Computed values

sudovikovite (PtSe2); rev-vdW-DF2 (remark: doubtful: the average over energy may be far from the value at the Fermi level itself, and can even change the other way); average DOS within approximately ±0.4 eV of the Fermi level: 0.285 states/eV per atom
hexagonal YPtAs in P63/mmc, No. 194, Ca atom occupying an Y lattice site (Ca(Y)) (site 2 of 2), doped with 25% calcium; optPBE-vdW; average DOS within approximately ±0.4 eV of the Fermi level: 0.332 states/eV per atom
infinite-layer SrCuO2 in P4/mmm, As substituting for O, 1 in 16; DFT-PBEsol; average DOS within approximately ±0.4 eV of the Fermi level: 0.196 states/eV per atom
G-phase MnAl12, Bi atom occupying a Mn lattice site (Bi(Mn)), 1/4 substitution; OFR2; average DOS within approximately ±0.4 eV of the Fermi level: 0.383 states/eV per atom
monoclinic Hf4InN in P2/m, No. 10, Sn atom occupying a Hf lattice site (Sn(Hf)) (site 3 of 5), doped with 12.5% tin; hybrid DFT (HSE06) (remark: doubtful: the average over energy may be far from the value at the Fermi level itself, and can even change the other way); average DOS within approximately ±0.4 eV of the Fermi level: 0.385 states/eV per atom
orthorhombic InAlAs2 in Amm2, No. 38; DFT (r2SCAN); average DOS within approximately ±0.4 eV of the Fermi level: 0.312 states/eV per atom
orthorhombic LuB2C in Pbam, No. 55, Ge atom occupying a C lattice site (Ge(C)), 1/8 substitution; DFT-PBEsol; average DOS within approximately ±0.4 eV of the Fermi level: 0.187 states/eV per atom
Ti4Pd5Zn in P4/mmm; r²SCAN+SOC; average DOS within approximately ±0.4 eV of the Fermi level: 0.986 states/eV per atom
trigonal NbSnS2Se2 in P-3m1, No. 164; SCAN+rVV10; average DOS within approximately ±0.4 eV of the Fermi level: 0.301 states/eV per atom
tetragonal LaSc5Al4 in P4/mmm, No. 123; hybrid DFT (HSE06); average DOS within approximately ±0.4 eV of the Fermi level: 0.479 states/eV per atom
tetragonal Sr2CoAuN in P4/mmm, No. 123, Ga atom occupying an Au lattice site (Ga(Au)), 1/6 substitution; BEEF-vdW; average DOS within approximately ±0.4 eV of the Fermi level: 0.484 states/eV per atom
Hf2Zr2NbN5 in C2; r²SCAN+SOC; average DOS within approximately ±0.4 eV of the Fermi level: 0.345 states/eV per atom
orthorhombic CaAg2In5 in Immm, No. 71; DFT-PBEsol; average DOS within approximately ±0.4 eV of the Fermi level: 0.318 states/eV per atom
tetragonal Nb3Si2 in P4/mbm, No. 127, Pb atom occupying a Si lattice site (Pb(Si)), 1/12 substitution; r²SCAN+SOC; average DOS within approximately ±0.4 eV of the Fermi level: 0.538 states/eV per atom
trigonal CuAl3 in P-3m1, No. 164, Si atom occupying an Al lattice site (Si(Al)) (site 3 of 7), doped with 8.33% silicon; AM05; average DOS within approximately ±0.4 eV of the Fermi level: 0.379 states/eV per atom
WMoRuIr in Pmmm, Fe substituting for Ru, 1 in 8; DFT-PBEsol; average DOS within approximately ±0.4 eV of the Fermi level: 0.780 states/eV per atom; spin polarization around the Fermi energy: -4.46 %; net magnetic moment of the simulation cell (spin only): 1.236 μ_B; largest local spin magnetic moment μ_spin: 1.345 μ_B
trigonal YScPd in P31m, No. 157, In atom occupying a Sc lattice site (In(Sc)), 1/9 substitution; DFT-PBEsol; average DOS within approximately ±0.4 eV of the Fermi level: 0.989 states/eV per atom
SrZn3Ga9 in P-1, neutral Ga vacancy (next to 10 Ga, 1 Sr and 3 Zn), 26-atom cell; hybrid DFT (HSE06); average DOS within approximately ±0.4 eV of the Fermi level: 0.310 states/eV per atom
Y5Ir2Pb in Fmmm; DFT-PBEsol; average DOS within approximately ±0.4 eV of the Fermi level: 0.942 states/eV per atom
orthorhombic PdNiAuIn in Pmmm, No. 47; DFT-PBEsol; average DOS within approximately ±0.4 eV of the Fermi level: 0.442 states/eV per atom
orthorhombic SrTcO3 in Imma, No. 74, neutral O monovacancy (V(O)) (5-fold site), cell size N_atoms = 30; r²SCAN+D3(BJ); average DOS within approximately ±0.4 eV of the Fermi level: 0.478 states/eV per atom
monoclinic Hf2ZrTaS8 in P2/m, No. 10, Bi atom occupying a Hf lattice site (Bi(Hf)) (site 1 of 2), 1/4 substitution; rVV10; average DOS within approximately ±0.4 eV of the Fermi level: 0.367 states/eV per atom
Mg3Ga in Pmmn, Hg substituting for Ga, 1 in 8; HLE17; average DOS within approximately ±0.4 eV of the Fermi level: 0.385 states/eV per atom
IrO2 in P42/mnm, Be substituting for Ir, 1 in 8; hybrid DFT (HSE06); average DOS within approximately ±0.4 eV of the Fermi level: 0.313 states/eV per atom
D019 Ti3In in P63/mmc, Na substituting for Ti, 16.7% Na; SOGGA; average DOS within approximately ±0.4 eV of the Fermi level: 1.354 states/eV per atom
LaSnBi2 in P4/mmm, neutral Bi interstitial, 32-atom cell; hybrid DFT (HSE06); average DOS within approximately ±0.4 eV of the Fermi level: 0.427 states/eV per atom
rhombohedral WMo in R3, No. 146, neutral Mo monovacancy (V(Mo)) (12-fold site), cell size N_atoms = 32; hybrid DFT (HSE06); average DOS within approximately ±0.4 eV of the Fermi level: 0.443 states/eV per atom
monoclinic Sn2Ge3C in Cm, No. 8, neutral interstitial C (C(i)), cell size N_atoms = 30; SOGGA; average DOS within approximately ±0.4 eV of the Fermi level: 0.192 states/eV per atom
tetragonal LaIrAl6 in P4/mmm, No. 123; vdW-DF-cx; average DOS within approximately ±0.4 eV of the Fermi level: 0.328 states/eV per atom
TaTi2Ni3Al18 in C2; DFT (LDA); average DOS within approximately ±0.4 eV of the Fermi level: 0.395 states/eV per atom
rhombohedral Ca2Pt3Zn in R-3m, No. 166, neutral interstitial O atom (O(i)), cell size N_atoms = 24; DFT (r2SCAN); average DOS within approximately ±0.4 eV of the Fermi level: 0.339 states/eV per atom
WP2 in C2/m; hybrid DFT (HSE06); average DOS within approximately ±0.4 eV of the Fermi level: 0.205 states/eV per atom